DFT results

* BiSc16Ge15O56 in R-3m, rhombohedral: DFT (r2SCAN) (remark: the magnetic order is undecided) largest atomic moment 0.13 μB, magnetisation 0.01 T
* Ba4Sr2B36N in P4mm, tetragonal, ISPIN = 1: DFT (r2SCAN) density 3.95 g/cm³, cohesive energy 6.05 eV/atom, states at Fermi level 0.113 per eV per atom
* TaMo4Si3 (tantalum molybdenum silicide) in I4/mcm, tetragonal, (001) surface: DFT (r2SCAN) surface energy 2.30 J/m2
* IrP3O9 in P-1: HSE06 with spin-orbit coupling where it matters, over all directions mean electron mass 2.66 m_e
* W2Si in I4/mcm, face: (1 1 0): r²SCAN, with faces that a learned potential relaxed and DFT didn't formation energy of a 5 nm particle, from slabs that a learned potential relaxed and DFT didn't 0.201 eV per atom
* quaternary Heusler MnFeCoGe: DFT (r2SCAN) density 8.82 g/cm³, energy above competing phases 129 meV/atom, cohesive energy 4.20 eV/atom, states at Fermi level 0.48 per eV per atom
* Bi2CuO4 in P4/ncc: DFT (r2SCAN) density 8.58 g/cm³, energy above competing phases -25 meV/atom, cohesive energy 3.99 eV/atom; vs experiment: density 8.56 g/cm³
* UZrC2 (uranium zirconium carbide) in R-3m, rhombohedral, point defect S_i: DFT (r2SCAN) (remark: with one C atom pushed out of its site) volume that one added S atom takes up 20.2 Å³